Q: What does r2SCAN, for the best-conducting or the mean polarisation give for tetragonal Re$_{3}$BeAlSi$_{4}$ [No. 107] (wavelength: 633, thickness: 10)?
A: The photon energy at which transitions between bands give an ε2 of 1 for the best-conducting or the mean polarisation is 0.71 eV.

Task: estimate the r2SCAN+rVV10, for the best-conducting or the mean polarisation result for monoclinic AgGaCl$_{5}$ [No. 5].
Answer: photon energy at which transitions between bands give an ε2 of 1 for the best-conducting or the mean polarisation 0.32 eV and energy of the lowest plasmon for the best-conducting or the mean polarisation 2.22 eV

Task: estimate the r2SCAN, for the best-conducting or the mean polarisation result for hexagonal Ca$_{2}$Zn$_{6}$Ge$_{3}$ [No. 189].
Answer: photon energy at which transitions between bands give an ε2 of 1 for the best-conducting or the mean polarisation 0.37 eV and energy of the lowest plasmon for the best-conducting or the mean polarisation 13.53 eV

Q: What does r2SCAN, for the best-conducting or the mean polarisation give for Li2IrF [P63/mmc]?
A: The photon energy at which transitions between bands give an ε2 of 1 for the best-conducting or the mean polarisation is 1.53 eV and the energy of the lowest plasmon for the best-conducting or the mean polarisation is 1.61 eV.

Q: What does r2SCAN, for the best-conducting or the mean polarisation give for cubic LiMgPt [No. 216]?
A: The photon energy at which transitions between bands give an ε2 of 1 for the best-conducting or the mean polarisation is 0.48 eV and the energy of the lowest plasmon for the best-conducting or the mean polarisation is 7.92 eV.

Q: What does r2SCAN+rVV10, for the best-conducting or the mean polarisation give for trigonal Y$_{3}$H$_{4}$Cl$_{2}$ [No. 164]?
A: The photon energy at which transitions between bands give an ε2 of 1 for the best-conducting or the mean polarisation is 0.69 eV and the energy of the lowest plasmon for the best-conducting or the mean polarisation is 12.67 eV.

Q: What does r2SCAN, for the best-conducting or the mean polarisation give for hexagonal CaPtAs [No. 187]?
A: The photon energy at which transitions between bands give an ε2 of 1 for the best-conducting or the mean polarisation is 0.97 eV and the energy of the lowest plasmon for the best-conducting or the mean polarisation is 13.92 eV.

Task: estimate the r2SCAN, for the best-conducting or the mean polarisation result for tetragonal CsBrF [No. 123].
Answer: photon energy at which transitions between bands give an ε2 of 1 for the best-conducting or the mean polarisation 8.10 eV and energy of the lowest plasmon for the best-conducting or the mean polarisation 3.67 eV

Task: estimate the r2SCAN, for the best-conducting or the mean polarisation result for rhombohedral Cs$_{2}$RbCl$_{2}$ [No. 166].
Answer: photon energy at which transitions between bands give an ε2 of 1 for the best-conducting or the mean polarisation 6.66 eV and energy of the lowest plasmon for the best-conducting or the mean polarisation 1.31 eV

Q: What does r2SCAN+rVV10, for the best-conducting or the mean polarisation give for rhombohedral Cs$_{4}$BrF$_{2}$ [No. 166]?
A: The photon energy at which transitions between bands give an ε2 of 1 for the best-conducting or the mean polarisation is 6.69 eV and the energy of the lowest plasmon for the best-conducting or the mean polarisation is 1.11 eV.

Q: What does r2SCAN, for the best-conducting or the mean polarisation give for orthorhombic CaPb$_{2}$AuO$_{6}$ [No. 65]?
A: The photon energy at which transitions between bands give an ε2 of 1 for the best-conducting or the mean polarisation is 0.32 eV and the energy of the lowest plasmon for the best-conducting or the mean polarisation is 1.39 eV.

Q: What does r2SCAN, for the best-conducting or the mean polarisation give for trigonal LiPd$_{2}$H [No. 164] (wavelength: 633, thickness: 10)?
A: The photon energy at which transitions between bands give an ε2 of 1 for the best-conducting or the mean polarisation is 0.37 eV.

Task: estimate the r2SCAN+rVV10, for the best-conducting or the mean polarisation result for hexagonal CsLuCl$_{3}$ [No. 194].
Answer: photon energy at which transitions between bands give an ε2 of 1 for the best-conducting or the mean polarisation 6.64 eV and energy of the lowest plasmon for the best-conducting or the mean polarisation 2.40 eV

Task: estimate the r2SCAN+rVV10, for the best-conducting or the mean polarisation result for orthorhombic Na$_{4}$SnSb$_{3}$ [No. 25].
Answer: photon energy at which transitions between bands give an ε2 of 1 for the best-conducting or the mean polarisation 3.05 eV and energy of the lowest plasmon for the best-conducting or the mean polarisation 1.46 eV

Q: What does r2SCAN, for the best-conducting or the mean polarisation give for Li2Sb [P-62m]?
A: The photon energy at which transitions between bands give an ε2 of 1 for the best-conducting or the mean polarisation is 0.91 eV and the energy of the lowest plasmon for the best-conducting or the mean polarisation is 2.95 eV.

Q: What does r2SCAN, for the best-conducting or the mean polarisation give for rhombohedral NaSnS$_{2}$ [No. 166]?
A: The photon energy at which transitions between bands give an ε2 of 1 for the best-conducting or the mean polarisation is 2.27 eV and the energy of the lowest plasmon for the best-conducting or the mean polarisation is 1.22 eV.